Q: What does r²SCAN give for YHf₂TaO₈ [I4̄m2]?
A: The formation energy is -3.27 eV per atom.

Q: What does HSE give for CsIF [I4/mmm]?
A: The calculated direct gap E_g,dir is 3.139 eV.

Task: estimate the GGA-PBEsol result for NiPt2Ag3Bi6 [R-3].
Answer: calculated E_g 0.00 eV

Task: estimate the SevenNet-0+D3(BJ) (machine-learned potential) result for ordered ZnSe₀.₆Te₀.₄ [Imm2].
Answer: formation energy -0.55 eV per atom

Task: estimate the GGA-PBEsol result for Zr2CrFe3 [R-3m] (remark: not the ground state).
Answer: atomic volume 13.7 A^3/atom

Task: estimate the GGA-PBEsol result for Y₂ScAlO₆ [R3̄] (remark: without LO-TO splitting).
Answer: highest phonon wavenumber at q = 0 (without LO–TO splitting) 713 cm⁻¹

Q: What does GAM give for Ca2P [I41/amd]?
A: The atomic volume is 33.7 A^3/atom.

Q: What does HSE give for Ta2Nb2GeSi [P4mm]?
A: The lowest optical-branch frequency at the BZ center (negative for an imaginary mode) is 74.23 cm⁻¹.